Simulation summary

formula  system  functional  remark  result
bare W(110)  reaction MoOF4 → MoF4* + O* at a full inhibitor layer of bis(dimethylamino)dimethylsilane (bound by SiMe2(NMe2)2 → SiC4H12N* + C2H6N*; 1.3 per nm²), 1.48 nm² cell, gas at 10 Pa  transition-state theory on r²SCAN+rVV10  not checked against measurements; from a constrained structure, not a true saddle; the top may be a constrained point on the way into the layer; with estimated vibrations  log kb (base 10, backward reaction, s⁻¹) at 400 °C -0.7
bare TiN(100) surface  reaction [C2H5S]* + Ru(tmm)(CO)3 → [C2H5S]Ru(tmm)(CO)2* + CO (Ru(tmm)(CO)3 = tricarbonyl(trimethylenemethane)ruthenium) at a full inhibitor layer of diethyl disulfide (bound by Et2S2 → 2 C2H5S*; 2.8 per nm²), 1.78 nm² cell, gas at 10 Pa  transition-state theory on r²SCAN+rVV10  not checked against measurements; a higher saddle may lie on the way; from a constrained structure, not a true saddle; other bonds change too; with estimated vibrations  log kb (base 10, backward reaction, s⁻¹) at 250 °C 5.8
clean Ru(0001)  reaction Ni(dmap)2 → C10H23N2NiO2* + H* (by C-H scission; Ni(dmap)2 = bis(1-dimethylamino-2-propoxo)nickel), 1.57 nm² cell, gas at 10 Pa  transition-state theory on optB88-vdW//r²SCAN+rVV10  r2SCAN+rVV10 missed its lab check on sticking probabilities; its electronic state is in doubt; with estimated vibrations  log kb (base 10, backward reaction, s⁻¹) at 250 °C 1.1